DFT results

With r²SCAN+rVV10, we obtain for triclinic C₅H₁₁F₃N₂ in P1̄, No. 2 an elastic tensor component C11 of 17.5 GPa, an elastic tensor component C12 of 9.8 GPa, an elastic tensor component C13 of 15.2 GPa, an elastic tensor component C22 of 24.5 GPa, an elastic tensor component C23 of 12.2 GPa and an elastic tensor component C33 of 23.6 GPa.
With r²SCAN, we obtain for cubic Ca₁₂Pd₆Bi in Im3̄, No. 204 a mean Ca Bader volume of 17.9 Å^3, a mean Pd Bader volume of 41.6 Å^3 and a mean Bi Bader volume of 68.4 Å^3.
With r²SCAN, we obtain for orthorhombic Y₃Mg₂Au₃Cd in Amm2, No. 38 a plasma frequency of 3.91 eV, a v_F,rms of 4.49 ×10⁵ m/s, a product of electrical resistivity ρ and carrier mean free path λ of 16.1 ×10⁻¹⁶ Ω m², a minimum plasma frequency of 3.24 eV, a maximum plasma frequency of 4.87 eV and a product of resistivity and electron mean free path along the most favourable axis of 9.47 ×10⁻¹⁶ Ω m².
With r²SCAN, we obtain for tetragonal CaNiRh₂B in P4/mmm, No. 123 a 3d orbital population per Ni atom (occupied states) of 8.8, an occupied Ni 3d band center relative to the Fermi level of -1.75 eV, a 4d orbital population per Rh atom (occupied states) of 8.5, an occupied Rh 4d band center relative to the Fermi level of -2.27 eV, a 2p orbital population per B atom (occupied states) of 2.6 and an occupied B 2p band center relative to the Fermi level of -4.06 eV.
With r²SCAN, we obtain for La4Ni2InB6 in R-3m a 5d orbital population per La atom (occupied states) of 2.2, an occupied La 5d band center relative to the Fermi level of -2.65 eV, a 4f orbital population per La atom (occupied states) of 0.2, an occupied La 4f band center relative to the Fermi level of -1.75 eV, a 3d orbital population per Ni atom (occupied states) of 8.7 and an occupied Ni 3d band center relative to the Fermi level of -2.71 eV.
Calculations on W3MoTe4Se4 in P3m1 with r²SCAN+rVV10 yield a ⟨q_Bader⟩(W) of 0.86 e, a ⟨q_Bader⟩(Mo) of 1.10 e, a ⟨q_Bader⟩(Te) of -0.34 e and a ⟨q_Bader⟩(Se) of -0.58 e.
With r²SCAN, we obtain for CoNi2Pd in P4/mmm an ε′(633 nm) of -19 and an imaginary dielectric function ε_2(633 nm) of 19.
Calculations on hexagonal Zr₂Ta₃Ru in P6₃/mmc, No. 194 with r²SCAN yield a 4d orbital population per Zr atom (occupied states) of 3.0, an occupied Zr 4d band center relative to the Fermi level of -1.43 eV, a 5d orbital population per Ta atom (occupied states) of 4.0, an occupied Ta 5d band center relative to the Fermi level of -1.87 eV, a 4d orbital population per Ru atom (occupied states) of 7.3 and an occupied Ru 4d band center relative to the Fermi level of -2.84 eV.
With r²SCAN, we obtain for La8NiCu2 in C2/m an elastic tensor component C46 of 3.9 GPa.
Calculations on rhombohedral RbLi₂InBr₆ in R3̄, No. 148 with r²SCAN + SOC yield a spin-splitting energy ΔE (VB) of 0.00 meV, a spin-splitting coefficient α_VB of 0.00 eV Å, a conduction-band spin splitting Δ_c of 0.00 meV and a conduction band spin splitting parameter α_c of 0.00 eV Å.
Calculations on tetragonal Hf₄NiGa in I422, No. 97 with r²SCAN yield a volume-normalised absorption cross-section of a small spherical particle in water over 400–700 nm of 18 μm²/μm³ and a volume-normalised absorption cross-section of a small spherical particle in water over 700–1350 nm of 4.5 μm²/μm³.
Calculations on monoclinic CaB₆O₁₀ in P2₁/c, No. 14 with r²SCAN + SOC yield a spin-splitting energy ΔE (VB) of 0.00 meV, a spin-splitting coefficient α_VB of 0.00 eV Å, a conduction-band spin splitting Δ_c of 0.00 meV and a conduction band spin splitting parameter α_c of 0.00 eV Å.